reaction Al(N(CH3)2)(Cp)* → Al(Cp)* + N(CH3)2* on Al-terminated Al3Ta(110) / rev-vdW-DF2 / Al–N distance in the transition state, breaking bond 3.23 angstrom / imaginary frequency of the transition state (magnitude, rigid slab) 97 cm-1 / total net Bader charge of the adsorbed species in the TS geometry -0.63 e / zero-point energy correction to the forward activation energy -0.03 eV
RhCl(CO) + CH3OH → RhH(CH3O)Cl(CO) (gas phase, oxidative addition) / PW6B95-D3(BJ)//ωB97X-D3(BJ) (remark: the same calculation in ωB97M-V missed its lab check on activation energies) / enthalpy of activation at 298 K (triplet pathway, from separated reactants) 135.3 kJ mol⁻¹
CsCl-structured polycrystalline NiAl metallization line with a 0.5 nm insulating liner, trench AR 2, 295 K, non-specular walls, grains one line-width long / r2SCAN + a Boltzmann-Landauer line model (remark: not checked against measurements; some of the line model's inputs missed their lab checks; the grain boundaries' resistance may not be converged; the grain boundaries' resistance may depend on the cell) / interconnect line resistance per unit length, trench width 8 nm 2240 Ω/μm / interconnect line resistance per unit length, trench width 10 nm 1150 Ω/μm / interconnect line resistance per unit length, trench width 15 nm 363 Ω/μm / interconnect line resistance per unit length, trench width 20 nm 167 Ω/μm / interconnect line resistance per unit length, trench width 50 nm 16.6 Ω/μm
amorphous oxide with a metal composition of In:Ga:Zn = 2:3:1, O atom (neighbours Ga at 1.83 Å (which has 4 O), Zn at 1.96 Å (3 O), In at 2.08 Å (6 O); 3.22 Å from the defect) at an O vacancy (charge +1; the missing O was bonded to 1 In, 1 Ga and 2 Zn; nearest metals Zn at 1.9 Å, Zn at 1.9 Å, Ga at 2.0 Å, In at 2.4 Å and In at 3.3 Å) / r²SCAN (remark: not checked against measurements; a learned potential made the glass; the structure isn't a minimum in HSE06; this form is never the stable one in HSE06) / contact hyperfine parameter for O-17 -57.1 MHz / ¹⁷O hyperfine principal value (smallest in magnitude) -48.1 MHz / principal ¹⁷O hyperfine coupling constant of intermediate magnitude -48.2 MHz / principal ¹⁷O HFCC (largest in magnitude) -74.8 MHz
aqueous cleavage of the Si-O bond of Si(OH)2-O in the ring Si(OH)2O(Si(OH)2O)2 (a cluster model of strained SiO2) by F⁻, plus 3 explicit H2O, etchant conc. 1 M, proceeding associatively / ωB97M-V/SMD//B3LYP-D4 (remark: this method missed its lab check) / electronic energy of the pre-reaction complex with respect to the separated reactants -96.2 kJ mol⁻¹ / Eel(TS1, Si-F formation) − Eel(separated reactants) -69.6 kJ mol⁻¹ / electronic energy of the intermediate adduct with respect to the isolated reactants -94.2 kJ mol⁻¹ / electronic energy of the silicon–oxygen bond cleavage transition state (TS2) referenced to the infinitely separated reactants -54.3 kJ mol⁻¹ / product complex (PC) electronic energy relative to infinitely separated reactants -72.5 kJ mol⁻¹
splitting of surface-bound MoOCl3 into surface-bound MoOCl2 and one chlorine adatom on the (001) face of beta-Mo2N terminated by molybdenum and nitrogen / r2SCAN+rVV10//rev-vdW-DF2 (remark: this method puts whole depositions too far uphill) / ΔE_rxn (species adsorbed separately) 0.20 eV
reaction MoH2(Cp)* → MoH(Cp)* + H* on Mo(111) / harmonic transition-state theory on RPBE//rev-vdW-DF2 / base-10 logarithm of the forward reaction rate constant in s⁻¹ at 200 °C 11.8 / base-10 logarithm of the forward reaction rate constant in s⁻¹ at 300 °C 12.1 / base-10 logarithm of the forward reaction rate constant in s⁻¹ at 400 °C 12.3 / log10 of the reverse rate constant in s⁻¹ at 300 °C, per site at unit coverages 10.3
third transition state in the aqueous cleavage of the Si-O bond of Si(NH2)(OH)2-OSiH3 (a cluster model of silicon oxynitride) by HF, 3 further explicit waters, etchant at 1 mol/L, associative path; at this point: 3 H transfers / B3LYP-D4/C-PCM / r(Si–O_leaving) 1.807 angstrom / magnitude of the unstable-mode frequency 623 cm-1